DFT results

formula & symmetry & system & theory & remark & work function [eV] \\
\hline
Mo$_{2}$WNb$_{3}$ & - & thin (001)-oriented layer, t$_{film}$ ≈ 14 Å, surface ∥ parent {110}_cubic, outermost Mo → Co & HSE & - & 4.34 \\
Ga$_{5}$Mn$_{2}$ & - & thin (100)-oriented layer, t ≈ 9 Å, outermost Ga atoms replaced with Sn & GGA-PBEsol & - & 4.19 \\
CuCo$_{3}$ & - & thin (11-20)-oriented layer, t$_{film}$ ≈ 7 Å, surface ∥ parent {110}_cubic, outermost Cu → Pd & AM05 & - & 4.10 \\
Ti$_{3}$Se$_{4}$ & C2/m, no. 12 & (110) facet, 13.3 Å thick film & HSE & - & 4.52 \\
CrPdO$_{4}$ & I4$_{1}$md, no. 109 & (110) facet, 8.9 Å thick film & r²SCAN & - & 6.58 \\
Sn$_{3}$HgSbAs & P2$_{1}$/m, no. 11 & (010) facet, 4.1 Å thick film & GGA-PBEsol & doubtful & 4.40 \\
BiIn$_{3}$Te$_{4}$ & I4/mmm, no. 139 & (100) facet, 9.4 Å thick film & r²SCAN & - & 4.36 \\
Ni$_{2}$SrSb$_{2}$ & P4/nmm, no. 129 & (100) facet, 6.7 Å thick film & r²SCAN & - & 3.82 \\
SnIn$_{6}$ & R-3, no. 148 & (10-10) facet, 8.1 Å thick film & MGGAC & doubtful & 4.11 \\
V3Cu2 & I4/mmm & (001) surface, 13.7 Å film & GGA-PBEsol & - & 4.65 \\
Ca2Rh & I4/mcm & (100) surface, 10.4 Å film & HSE & - & 2.62 \\
Y2PdGa & P4/mmm & (110) surface, 9.9 Å film & GGA-PBEsol & - & 3.46 \\
AlRu$_{3}$Sc$_{2}$ & Cmmm, no. 65 & (100) facet, 6.5 Å thick film & rev-vdW-DF2 & - & 4.57 \\
Zn$_{2}$Ag$_{2}$Au$_{3}$ & C2/m, no. 12 & (001) facet, 18.9 Å thick film & optB88-vdW & - & 4.60 \\
GaAu$_{2}$Sb & I-42d, no. 122 & (110) facet, 8.0 Å thick film & DFT-LDA & doubtful: the cells may differ in a second way, such as a distortion that only some of them made, so their differences needn't come from the stated change & 4.81 \\
SrBa & I4$_{1}$/amd, no. 141 & (001) facet, 9.6 Å thick film & WC & - & 0.88 \\
Mo$_{7}$Ta & R-3m, no. 166 & (10-10) facet, 6.4 Å thick film & GGA-PBEsol & - & 4.12 \\
CrNb$_{3}$ & Fm-3m, no. 225 & (110) facet, 11.2 Å thick film & r2SCAN+SOC & - & 4.54 \\
Ru2CoAl3 & P4/nmm & (100) surface, 10.4 Å film & GGA-PBEsol & - & 4.82 \\
AlV$_{2}$C & - & thin (11-20)-oriented layer, thickness t ≈ 7 Å (ordered-cell indices), Si substitution at the outermost Al sites & HISS & - & 3.75 \\
AgTi$_{2}$Zr$_{3}$ & P4/mmm, no. 123 & (110) facet, 6.5 Å thick film & r2SCAN+SOC & - & 3.84 \\
SnGaZr$_{4}$C$_{2}$ & P-6m2, no. 187 & (11-20) facet, 8.3 Å thick film & DFT-LDA & - & 3.49 \\
ZrHfS$_{2}$Te$_{2}$ & - & substitutional Sb on the Te site in a sheet, Sb doping level: 25% & r²SCAN & doubtful & 5.58 \\
La$_{2}$CaO$_{2}$ & - & thin (101)-oriented layer, thickness t ≈ 12 Å (ordered-cell indices), Pr substitution at the outermost La sites & GGA-PBEsol & - & 2.30 \\
YAgSn & - & (10-10) film, about 8 Å thick & GGA-PBEsol & - & 4.57 \\
Ir$_{3}$VTi$_{4}$ & I4/mmm, no. 139 & (100) facet, 4.3 Å thick film & r2SCAN+SOC & doubtful & 4.39 \\
LaCuRhGe2 & I-4m2 & (100) surface, 8.4 Å film & HSE & - & 3.69 \\
CuPdBa$_{2}$P$_{2}$ & P-6m2, no. 187 & (11-20) facet, 4.2 Å thick film & r²SCAN & - & 2.67 \\
Nb2Ru3Al & P4/mmm & (110) surface, 8.8 Å film & r²SCAN & - & 4.47 \\
SrNi4P2 & P42/mnm & (001) surface, 3.5 Å film & GGA-PBEsol & - & 3.25 \\
ZnNiRhTa & I-4m2, no. 119 & (100) facet, 3.9 Å thick film & GGA-PBEsol & - & 4.67 \\
SnGaTi$_{4}$ & P-6m2, no. 187 & (11-20) facet, 9.2 Å thick film & GGA-PBEsol & - & 4.42 \\